Computed values

Crystal & Space group & Case & lab value & Method & Remark & Result \\
\hline
tetragonal AgPtCuAl$_{5}$ & P4mm & - & - & PBEsol & - & reflectance at 589 nm 75.58 %; refractive index at 589 nm 2.345; extinction coefficient at 589 nm 5.217; extinction coefficient at 193 nm 1.868 \\
tetragonal ZnLuAlSe$_{4}$ & I-4 & external pressure of 2 GPa & - & HSE06+BSE & - & reflectance at 589 nm 26.63 %; refractive index at 589 nm 3.133 \\
tetragonal Cs$_{2}$SnCl$_{4}$I$_{2}$ & I4/mmm & - & - & OFR2 & - & reflectance at 589 nm 13.80 %; refractive index at 589 nm 2.168; extinction coefficient at 589 nm 0.159; refractive index at 193 nm 2.182; extinction coefficient at 193 nm 0.854 \\
monoclinic CuNbS$_{3}$ & P2$_{1}$/m & - & - & rev-vdW-DF2 & - & reflectance at 589 nm 45.57 %; refractive index at 589 nm 4.277; extinction coefficient at 589 nm 1.894; refractive index at 193 nm 1.691; extinction coefficient at 193 nm 2.093 \\
tetragonal Rb$_{2}$Ga$_{2}$PbSn & P4mm & - & - & TM & doubtful & reflectance at 589 nm 38.30 %; extinction coefficient at 589 nm 1.831 \\
trigonal MgAl$_{2}$PbO$_{6}$ & P-3m1 & - & - & r2SCAN+D3(BJ) & - & reflectance at 589 nm 7.935 %; refractive index at 589 nm 1.763; extinction coefficient at 589 nm 0.161; refractive index at 193 nm 2.044; extinction coefficient at 193 nm 0.471 \\
SbNiF6 & R-3 & at 1.5 GPa & - & r2SCAN & - & reflectance at 589 nm 21.94 %; refractive index at 589 nm 2.129; extinction coefficient at 589 nm 1.058; refractive index at 193 nm 1.618; extinction coefficient at 193 nm 0.520 \\
CuAl2-type FeGe$_{2}$ & - & -1.5% strain applied along the [001] axis & - & r2SCAN & - & reflectance at 589 nm 53.50 %; refractive index at 589 nm 3.880; extinction coefficient at 589 nm 3.092; refractive index at 193 nm 1.326; extinction coefficient at 193 nm 3.034 \\
orthorhombic MgVO$_{3}$ & Cmcm & (010) biaxial strain, ε = -2% & - & PBEsol & - & reflectance at 589 nm 8.823 %; refractive index at 589 nm 1.792; extinction coefficient at 589 nm 0.258; refractive index at 193 nm 2.046; extinction coefficient at 193 nm 1.089 \\
tetragonal Cs$_{2}$PtF$_{5}$ & P4/mmm & at the lattice parameters of Fr$_{2}$PtF$_{5}$ & - & PBEsol & doubtful: the k-mesh, or the interpolation on it, may be too coarse & reflectance at 589 nm 1.321 %; refractive index at 589 nm 0.803; extinction coefficient at 589 nm 0.063 \\
tetragonal Ca$_{2}$RuO$_{4}$ & I4/mmm & - & - & HLE17 & - & reflectance at 589 nm 9.596 %; refractive index at 589 nm 1.664; extinction coefficient at 589 nm 0.516; refractive index at 193 nm 1.971; extinction coefficient at 193 nm 1.842 \\
K2BaPtO4 & I-4m2 & -1% biaxial strain in the (001) plane & - & r2SCAN & - & reflectance at 589 nm 22.04 %; refractive index at 589 nm 1.339; extinction coefficient at 589 nm 1.183; refractive index at 193 nm 2.219; extinction coefficient at 193 nm 0.901 \\
pyrite-type ZnO$_{2}$ & - & +2% strain applied along the [110] axis & - & PBEsol & - & reflectance at 589 nm 13.99 %; refractive index at 589 nm 2.195; extinction coefficient at 589 nm 0.000; refractive index at 193 nm 2.141; extinction coefficient at 193 nm 0.565 \\
orthorhombic Al$_{4}$SiO$_{4}$ & Cmc2$_{1}$ & - & - & HSE06+BSE & - & reflectance at 589 nm 13.21 %; refractive index at 589 nm 2.142 \\
URh2Si2 & No. 129 & - & - & r2SCAN & doubtful & reflectance at 589 nm 51.28 %; refractive index at 589 nm 2.855; extinction coefficient at 589 nm 2.929; refractive index at 193 nm 2.026; extinction coefficient at 193 nm 1.799 \\
orthorhombic V$_{2}$O$_{5}$ & Pnma & - & V2O5 (Pmmn): refractive index 2.42 & r2SCAN & doubtful: two programs disagree under PBEsol & reflectance at 589 nm 20.27 %; refractive index at 589 nm 2.638; refractive index at 193 nm 2.041; extinction coefficient at 193 nm 1.501 \\